Task: estimate the DFT (r2SCAN) result for NdFe4Co (P-6m2).
Answer: bulk modulus 122 GPa

Q: What does r2SCAN+rVV10 give for Ba2Mg(BO3)2 (R-3m)?
A: The density is 5.13 g/cm³, the energy above competing phases is -48 meV/atom and the cohesive energy is 6.35 eV/atom.